SrTi4O8 (space group C2/m), (001) surface plane, a half layer of Sr termination above 4 O, from the bulk band edges
functional: r2SCAN+U
remark: The ionisation energy lies outside the usual range, so it may be wrong
electron affinity χ: 0.68 eV

NaZnZr2F11 (space group C2/m), neutral Na monovacancy (V_Na), under sodium-rich conditions
functional: DFT-r2SCAN
unrelaxed defect formation energy: 7.76 eV

BaY2Si2O7F2 (space group P-1)
functional: DFT-r2SCAN
energy above the convex hull: 0.0 meV per atom
cohesive energy: 6.61 eV atom⁻¹
volumetric mass density: 4.63 g cm⁻³

CaVO3 (space group R-3c), (10-11) surface plane, a half layer of CaO termination above O
functional: DFT-r2SCAN
outward relaxation of surface Ca atoms relative to the slab center: -0.02 Å
outward relaxation of surface O atoms relative to the slab center: -0.38 Å

ZnSb2O6 (space group P42/mnm), N on O's site, site 4f at 0.31 0.31 0
functional: r2SCAN with HSE06 band edges
full width at half maximum of the emission band at 300 K for hole capture at charge -1: 0.61 eV

InSb2S4Cl (space group C2/m), In-on-Sb antisite defect (In_Sb), atomic position 4i: 0.45, 0, 0.22
functional: DD-RSH-CAM
remark: further charges may be stable
(2-/0) CTL above the VBM: 1.64 eV
(2-/0) CTL below the CBM: 0.67 eV

LaAlGe (space group I41md), dilute Hf solute
functional: DFT-r2SCAN
remark: it replaces La; with a chemical potential of -2.07 eV for the replaced atom
solution energy referenced to the solute's elemental chemical potential: 0.54 eV

TlCu2S2 (space group I4/mmm), (103) surface plane, Cu termination above S
functional: DFT-r2SCAN
work function Φ: 4.88 eV